DFT results

TaW2Mo5 in I4/mmm; r2SCAN meta-GGA; atomic volume 16.0 Å3/atom
Au2 Lu1 O6 Sc1 in P2/m, +4.5% biaxial strain parallel to (100); DFT-LDA (remark: doubtful: the gap is so narrow that the bands may be crossed or inverted); theoretical E$_{g}$ 0.02 eV
Na2LiSbS4 in P-42m; PET-OMat-S (machine-learned potential); elastic stiffness coefficient c$_{44}$ 2.15 GPa; polycrystalline Poisson's ratio ν (Hill average) 0.293; v$_{L}$ (polycrystal) 2.795 km/s; polycrystalline transverse sound velocity 1.511 km/s; Debye temperature from elastic constants 150.1 K
InAl5As3P3 in P3m1; SevenNet-l3i5 (machine-learned potential); bulk modulus 68 GPa
ordered In$_{0.5}$Al$_{0.5}$N in R$\bar{3}$m, at a pressure of 10 GPa; r2SCAN meta-GGA; volume change -3.996 %
Cl8 Cu1 Pd1 Sr2 in Fmmm; revTPSS (remark: not the ground state); magnetization M 0.08 Bohr magnetons per atom
LiN$_{3}$ (lithium azide) in R$\bar{3}$m; DFT (PBEsol); atomic volume 10.9 Å3/atom
Co1 Fe5 in Cmmm, cell parameters taken from Fe$_{5}$Ir; DFT (PBEsol); magnetization M 2.37 Bohr magnetons per atom
Cd1 Hg2 S4 Zn1 in Cm, uniaxially strained by -1.5% along [100]; Stillinger-Weber (force field); strain energy 1.302 meV per atom; uniaxial stress (tension positive) -1.154 GPa
Y2SiSe in P4/mmm; HSE06 hybrid DFT; DOS within ~0.2 eV of E$_{F}$ 0.154 states/eV per atom; average electron speed at the Fermi level 6.419 10⁵ m/s
Ni4 O8 Si1 Sn1 in F$\bar{4}$3m, at a pressure of 4 GPa; r2SCAN+rVV10; magnetization M 0.57 Bohr magnetons per atom
K (potassium metal) in Im$\bar{3}$m, +1% biaxial strain parallel to (001); optPBE-vdW; DOS within ~0.2 eV of E$_{F}$ 0.745 states/eV per atom; average electron speed at the Fermi level 8.250 10⁵ m/s; free-carrier plasma energy averaged over all directions 4.215 eV; in-plane Drude plasma frequency 4.216 eV; ħω_p,c 4.214 eV; ⟨ρλ⟩ (orientational average) 21.89 10⁻¹⁶ Ω m²; vs observed: unstrained K (Im-3m): plasma energy 3.94 eV (from optical plasma edge, core polarisation neglected), plasma energy 3.84 eV (300 K, extrapolated from infrared, Drude fit from infrared); unstrained K (bcc, Im-3m): plasma energy 3.72 eV (optical)